Task: estimate the optB88-vdW result for alpha-Bi2SeO5 (space group Aem2) (+0.5% uniaxial strain along [001]).
Answer: hole effective mass (harmonic mean over directions) 1.634 mₑ

Q: What does r2SCAN give for HfZrTiO₆ (space group No. 44) (remark: doubtful)?
A: The hole effective mass (harmonic mean over directions) is 0.672 mₑ.

Task: estimate the PBE result for CsLiH₄SO₅ (space group No. 8) (-1.5% biaxial strain in the (001) plane) (remark: doubtful).
Answer: hole effective mass (harmonic mean over directions) 3.272 mₑ

Q: What does PBEsol give for SrPbTi₂O₆ (space group No. 99)?
A: The hole effective mass (harmonic mean over directions) is 0.493 mₑ.